Computed values

- trigonal Se10Sn4Zr [P-3m1, No. 164]: r2SCAN+rVV10 hole eff. mass (directional harmonic avg.) 0.503 m_e
- cubic perovskite BaO3Ti: WC hole eff. mass (directional harmonic avg.) 1.127 m_e
- GeSi3O8 [Pmmm], at 10 GPa: GLLB-SC hole eff. mass (directional harmonic avg.) 1.560 m_e
- rhombohedral GaO3Sc [R-3c, No. 167]: PBEsol hole eff. mass (directional harmonic avg.) 0.898 m_e, polycrystalline shear modulus in the Voigt-Reuss-Hill approximation 70.56 GPa, Young's modulus (Voigt–Reuss–Hill average) 184.0 GPa, elastic constant C11 310.3 GPa, elastic constant C12 158.3 GPa
- tetragonal Al2HfO6Pb [P4/mmm, No. 123], at 2 GPa: r2SCAN (remark: doubtful) hole eff. mass (directional harmonic avg.) 0.473 m_e
- tetragonal ordered Rb0.5K0.5NbO3 [P4/mmm, No. 123], -0.8% uniaxial strain along [001]: r2SCAN (remark: doubtful) hole eff. mass (directional harmonic avg.) 1.467 m_e
- monoclinic HfN4O4SnW2 [Cm, No. 8]: PBE (remark: doubtful) hole eff. mass (directional harmonic avg.) 2.126 m_e
- InAl3O6 [R3]: PBE hole eff. mass (directional harmonic avg.) 2.181 m_e
- zinc-blende Si0.5Sn0.5, +2% uniaxial strain along [111], other dimensions held: PBE (remark: doubtful: the gap is so narrow that the bands may be inverted) hole eff. mass (directional harmonic avg.) 0.040 m_e
- monoclinic LaLuO8Ta2 [P2, No. 3]: PBE hole eff. mass (directional harmonic avg.) 3.836 m_e
- rhombohedral Ga2InLuO6 [R3, No. 146]: PBEsol+D3 (remark: doubtful) hole eff. mass (directional harmonic avg.) 2.843 m_e
- HfZrO4 [Pc], +2% biaxial strain in the (100) plane, other dimensions held: LDA hole eff. mass (directional harmonic avg.) 2.886 m_e, direction-averaged in-plane stress σip (positive for tension) 9.661 GPa
- orthorhombic As2Ca2OSr2 [Cmm2, No. 35], +1% biaxial strain in the (100) plane: PBEsol hole eff. mass (directional harmonic avg.) 0.340 m_e, strain energy 1.603 meV per atom, direction-averaged in-plane stress σip (positive for tension) 1.094 GPa
- K5Cl3Br2 [R-3m], +2.4% shear strain between [0001] and [11-20]: WC hole eff. mass (directional harmonic avg.) 2.148 m_e
- orthorhombic ordered BaZr0.5Ti0.5O3 [Amm2, No. 38], +2.25% shear strain between [010] and [100]: PBE+U (remark: doubtful) hole eff. mass (directional harmonic avg.) 1.206 m_e
- tetragonal ordered Hf0.25Zr0.75O2 [I-42m, No. 121], at 12 GPa: PBEsol hole eff. mass (directional harmonic avg.) 1.083 m_e
- orthorhombic In5N6Sc [Pmm2, No. 25]: LDA (remark: doubtful: the gap is so narrow that the bands may be inverted) hole eff. mass (directional harmonic avg.) 0.138 m_e
- hexagonal ordered In0.5Ga0.5S [P-6m2, No. 187], -1% biaxial strain in the (0001) plane: PBE+D3(BJ) hole eff. mass (directional harmonic avg.) 0.380 m_e, strain energy 1.888 meV per atom, direction-averaged in-plane stress σip (positive for tension) -1.133 GPa
- tetragonal ordered Ge0.5Si0.5S2 [I-4, No. 82], +2.4% uniaxial strain along [110]: WC (remark: doubtful) hole eff. mass (directional harmonic avg.) 1.140 m_e
- trigonal ordered W0.5Mo0.5SeTe [P3m1, No. 156]: PBE hole eff. mass (directional harmonic avg.) 1.042 m_e
- orthorhombic Br2HNaZn [Pmmm, No. 47], at 10 GPa: PBE hole eff. mass (directional harmonic avg.) 0.725 m_e
- rhombohedral CuNaNbO6Ta [R3, No. 146]: optB86b-vdW (remark: doubtful) hole eff. mass (directional harmonic avg.) 3.532 m_e
- monoclinic CaHfO8Ta2 [P2, No. 3], -2.4% uniaxial strain along [001], other dimensions held: PBE (remark: doubtful) hole eff. mass (directional harmonic avg.) 2.869 m_e
- monoclinic FeH2InO4 [Pm, No. 6]: PBE+U (remark: doubtful) hole eff. mass (directional harmonic avg.) 1.813 m_e
- W2Mo2S5Se3 [Pm], +1.2% uniaxial strain along [100]: GFN1-xTB (tight binding) hole eff. mass (directional harmonic avg.) 0.973 m_e, strain energy 1.266 meV per atom, applied uniaxial stress (σ > 0 for tension) 1.856 GPa
- orthorhombic CsO [Immm, No. 71], +3% uniaxial strain along [001], other dimensions held: GLLB-SC hole eff. mass (directional harmonic avg.) 2.223 m_e
- orthorhombic Pb4SeSnTe4 [Imm2, No. 44], +2.4% uniaxial strain along [001], other dimensions held: PBE hole eff. mass (directional harmonic avg.) 0.133 m_e, strain energy 2.186 meV per atom, applied uniaxial stress (σ > 0 for tension) 0.821 GPa
- hexagonal AuRb5Se3 [P-62m, No. 189], on the lattice of Rb5AgSe3: revPBE+D3(BJ) (remark: doubtful) hole eff. mass (directional harmonic avg.) 2.718 m_e
- TiGeSi2O8 [Immm], +2% biaxial strain in the (100) plane, other dimensions held: LDA hole eff. mass (directional harmonic avg.) 1.614 m_e
- orthorhombic AlO3Y [Imma, No. 74], +1.5% uniaxial strain along [001], other dimensions held: PBE hole eff. mass (directional harmonic avg.) 0.985 m_e, strain energy 3.020 meV per atom, applied uniaxial stress (σ > 0 for tension) 6.154 GPa
- tetragonal Ba2InNbO6 [P4/mmm, No. 123]: r2SCAN (remark: doubtful) hole eff. mass (directional harmonic avg.) 0.629 m_e
- monoclinic Hf3PtS8 [P2/m, No. 10]: PBE+D3(BJ) hole eff. mass (directional harmonic avg.) 0.606 m_e, polycrystalline shear modulus in the Voigt-Reuss-Hill approximation 22.22 GPa, Young's modulus (Voigt–Reuss–Hill average) 55.87 GPa, Voigt-Reuss-Hill Poisson ratio ν_VRH 0.257